{"compound": "orthorhombic NiGe", "system": "elements: metals", "method": "GGA-PBEsol", "remark": "another defect is cheaper", "formation energy E_f of the most favorable swap defect between two different elements [eV]": 2.54}
{"compound": "MnFe3Al4", "space_group": "P4/mmm", "system": "elements: metals", "method": "r²SCAN", "formation energy E_f of the most favorable swap defect between two different elements [eV]": 0.17}
{"compound": "NiPdGa", "space_group": "C2/m", "method": "r²SCAN", "formation energy E_f of the most favorable swap defect between two different elements [eV]": -0.05}
{"compound": "NaCuTiS3", "space_group": "Pnma", "method": "r²SCAN", "remark": "another defect is cheaper", "formation energy E_f of the most favorable swap defect between two different elements [eV]": 1.36}
{"compound": "Ge5Te6", "space_group": "R-3m", "method": "r²SCAN", "formation energy E_f of the most favorable swap defect between two different elements [eV]": 0.75}
{"compound": "BaCaBi3", "space_group": "Imm2", "system": "elements: metals", "method": "r²SCAN+rVV10", "formation energy E_f of the most favorable swap defect between two different elements [eV]": -0.09}
{"compound": "KCuTe", "space_group": "P63/mmc", "method": "r²SCAN", "remark": "another defect is cheaper", "formation energy E_f of the most favorable swap defect between two different elements [eV]": 2.44}
{"compound": "ZrMn6Sn6", "space_group": "P6/mmm", "method": "r²SCAN", "formation energy E_f of the most favorable swap defect between two different elements [eV]": 1.60}
{"compound": "L12 FeNi3", "system": "elements: metals", "method": "r²SCAN", "formation energy E_f of the most favorable swap defect between two different elements [eV]": 0.74}
{"compound": "Zn2SiSe4", "space_group": "I-4", "system": "elements: metals", "method": "r²SCAN", "formation energy E_f of the most favorable swap defect between two different elements [eV]": 1.30}
{"compound": "PdPt3", "space_group": "I4/mmm", "method": "r²SCAN", "formation energy E_f of the most favorable swap defect between two different elements [eV]": 0.03}
{"compound": "Tb4CuS3", "space_group": "R-3m", "system": "elements: metals", "method": "r²SCAN", "remark": "another defect is cheaper", "formation energy E_f of the most favorable swap defect between two different elements [eV]": 4.77}
{"compound": "ZrSi2-type LuGe2", "method": "r²SCAN", "formation energy E_f of the most favorable swap defect between two different elements [eV]": 2.57}
{"compound": "ZrNiAu", "space_group": "I4mm", "system": "elements: metals", "method": "r²SCAN", "formation energy E_f of the most favorable swap defect between two different elements [eV]": 0.27}
{"compound": "Cu2GeTe2S", "space_group": "Imm2", "method": "r²SCAN", "formation energy E_f of the most favorable swap defect between two different elements [eV]": 0.45}
{"compound": "FeCo3Ga2", "space_group": "P4/mmm", "method": "r²SCAN", "formation energy E_f of the most favorable swap defect between two different elements [eV]": 0.35}
{"compound": "ZrNiSb", "space_group": "Pnma", "method": "r²SCAN", "formation energy E_f of the most favorable swap defect between two different elements [eV]": 2.77}
{"compound": "ordered FeGa0.2Al0.8", "space_group": "Pmmm", "system": "elements: metals", "method": "r²SCAN", "formation energy E_f of the most favorable swap defect between two different elements [eV]": -0.01}
{"compound": "NaGa2PSe2", "space_group": "I-4m2", "method": "r²SCAN+rVV10", "formation energy E_f of the most favorable swap defect between two different elements [eV]": 2.51}
{"compound": "FeCuAl", "space_group": "P4/nmm", "method": "r²SCAN", "formation energy E_f of the most favorable swap defect between two different elements [eV]": 0.39}
{"compound": "Nb5Cu4Si4", "space_group": "I4/m", "method": "r²SCAN", "formation energy E_f of the most favorable swap defect between two different elements [eV]": 2.05}
{"compound": "Co2Ni5", "space_group": "C2/c", "method": "r²SCAN", "formation energy E_f of the most favorable swap defect between two different elements [eV]": -0.02}
{"compound": "TaMn3", "space_group": "Fm-3m", "system": "elements: metals", "method": "r²SCAN", "formation energy E_f of the most favorable swap defect between two different elements [eV]": 0.02}
{"compound": "Hg2SnSe4", "space_group": "I-4", "method": "r²SCAN+rVV10", "formation energy E_f of the most favorable swap defect between two different elements [eV]": 0.92}